DFT results

Q: What does SevenNet-l3i5 (machine-learned potential) give for MgSnO2 (Imma) (Imm2 order)?
A: The volume is 18.1 Å³/atom.

Q: What does DFT-r2SCAN give for PbTiS3 (No. 221) (external pressure of 6 GPa)?
A: The lattice constant a is 4.661 Å, the density is 5.760 g/cm³, the mean distance to the nearest neighbour is 2.524 Å, the shortest distance from Pb to its first shell of neighbours is 3.296 Å, the longest distance from Pb to its first shell of neighbours is 3.296 Å and the change in volume is -6.077 %.
Experiment gives PbTiS3 (tetragonal) at ambient pressure a density of 5.6 g/cm³ (experimental density).

Q: What does DFT-PBE give for TaVSe5 (No. 107)?
A: The formation energy is -0.24 eV/atom.

Q: What does PET-MAD-S 1.6+D3(BJ) (machine-learned potential) give for InI3 (No. 14) (+1.5% (001) biaxial strain)?
A: The energy relative to the unstrained cell is 0.785 meV/atom and the mean in-plane stress, positive in tension is 0.184 GPa.

Q: What does PBE0 give for ordered Ca0.5Sr0.5TiO3 (No. 38) (under biaxial strain of -3% in the (001) plane, other dimensions fixed)?
A: The computed smallest direct gap is 4.670 eV.

Task: estimate the rSCAN result for PbAl2ZrO6 (R32) (remark: doubtful: it includes the strain energy of another functional's geometry).
Answer: formation energy -2.89 eV/atom

Q: What does DFT-PBEsol give for TiWO5 (No. 38) (remark: doubtful: it includes the strain energy of another functional's geometry)?
A: The formation energy is -2.53 eV/atom.

Task: estimate the GFN1-xTB (tight binding) result for Mo3WS8 (Imm2) (+1.5% uniaxial strain along [001]) (remark: doubtful).
Answer: hole mass (harmonic mean over directions) 1.229 m_e